First-principles data

Task: estimate the r²SCAN+D4+SOC result for the In3P2As (100) surface (space group #31) (thickness t = 6.3 Å).
Answer: ionization energy 5.33 eV

Task: estimate the LDA result for the ordered Sn0.75Ge0.25O2 (010) surface (space group #71) (thickness t = 9.9 Å).
Answer: ionization energy 7.38 eV

Task: estimate the PBEsol result for the (110) surface of cubic BAs (space group F-43m) (6.8 Å film).
Answer: ionization energy 5.25 eV

Task: estimate the MVS result for a 2D sheet of TlCuS (space group #129) (1L).
Answer: ionization energy 3.75 eV

Q: What does PBEsol give for the Cd2P3I (010) surface (space group #15) (thickness t = 9.3 Å)?
A: The ionization energy is 4.52 eV.

Q: What does PBEsol give for the (010) surface of ThZrTiO6 (space group Cm) (5.8 Å film)?
A: The ionization energy is 6.05 eV.

Task: estimate the HSE06 result for a sheet of CdI2.
Answer: ionization energy 7.04 eV

Q: What does SCAN+rVV10 give for the (100) surface of AgCd2AlSe4 (space group I-42m) (15.0 Å film)?
A: The ionization energy is 6.16 eV.

Task: estimate the r2SCAN result for the ordered ZnS0.8Te0.2 (100) surface (space group #82) (thickness t = 13.0 Å).
Answer: ionization energy 5.89 eV

Q: What does HSE06 give for the Sr2LuNbO6 (010) surface (space group #14) (thickness t = 5.8 Å)?
A: The ionization energy is 5.72 eV.

Q: What does r2SCAN give for the CrCdO6I (11-20) surface (space group #149) (thickness t = 5.1 Å) (remark: not the ground state)?
A: The ionization energy is 6.16 eV.

Q: What does LDA give for a (001)-oriented film of ZrO2 (t ≈ 8 Å, outermost O atoms replaced with S)?
A: The ionization energy is 6.85 eV.

Task: estimate the HSEsol result for the ordered In0.5Al1.5NP (11-20) surface (space group #156) (thickness t = 8.8 Å).
Answer: ionization energy 5.08 eV

Task: estimate the PBEsol result for the NaBeP (100) surface (space group #129) (thickness t = 13.1 Å).
Answer: ionization energy 3.69 eV

Q: What does HSE06 give for the Ca2BiF (001) surface (space group #14) (thickness t = 3.4 Å)?
A: The ionization energy is 3.92 eV.

Q: What does HSE12 give for the (010) surface of SrAuSbTe3 (space group P21/m) (11.0 Å film)?
A: The ionization energy is 5.09 eV.

Task: estimate the HSE06 result for the ordered In0.25Al0.75P (010) surface (space group #8) (thickness t = 7.9 Å).
Answer: ionization energy 6.18 eV

Task: estimate the HSE06 result for the RbScGeCl6 (11-20) surface (space group #149) (thickness t = 6.7 Å).
Answer: ionization energy 7.71 eV

Task: estimate the AM05 result for the (10-10) surface of Tl2ZrF6 (space group P-3m1) (15.8 Å film).
Answer: ionization energy 7.21 eV

Task: estimate the LDA result for the (11-20) surface of Hg2Zn3Se2Te3 (space group R3m) (8.6 Å film).
Answer: ionization energy 5.41 eV

Task: estimate the r2SCAN result for the ordered InP0.8Sb0.2 (010) surface (space group #8) (thickness t = 6.4 Å).
Answer: ionization energy 5.26 eV

Task: estimate the r2SCAN result for the ordered Mg0.2Cd0.4Hg0.4Se (100) surface (space group #119) (thickness t = 4.3 Å).
Answer: ionization energy 5.72 eV

Q: What does r2SCAN give for the (010) surface of Zn5SSe2Te2 (space group Cm) (8.2 Å film)?
A: The ionization energy is 5.76 eV.

Task: estimate the rVV10 result for a 2D sheet of SrS2O6 (space group #146) (1L).
Answer: ionization energy 8.15 eV

Task: estimate the HSEsol result for a 2D sheet of InGaSSe2 (space group #160) (2-layer) (remark: doubtful: the run may have ended in a false, metastable or unconverged electronic or spin state).
Answer: ionization energy 4.03 eV

Task: estimate the HSE06 result for the (100) surface of InNiO3 (space group Pnma) (10.6 Å film).
Answer: ionization energy 6.40 eV

Q: What does HSE06+D3(BJ) give for a 2D sheet of orthorhombic SiP2 (space group #62) (3-layer)?
A: The ionization energy is 6.04 eV.

Q: What does LDA give for the KLiTlSb (11-20) surface (space group #160) (thickness t = 9.4 Å)?
A: The ionization energy is 3.62 eV.

Q: What does r2SCAN give for the SrNiF6 (11-20) surface (space group #166) (thickness t = 3.6 Å)?
A: The ionization energy is 9.07 eV.

Q: What does r2SCAN give for a (010)-oriented film of MgCdZnTe3 (~9 Å thick, indexed on the ordered crystal's axes, outermost Te replaced by Se)?
A: The ionization energy is 5.86 eV.

Task: estimate the MS1 result for a 2D sheet of ordered W0.5Mo0.5Te2 (space group #35) (1L).
Answer: ionization energy 4.88 eV

Task: estimate the HSE06 result for the NaIrS2 (10-10) surface (space group #164) (thickness t = 12.6 Å).
Answer: ionization energy 5.17 eV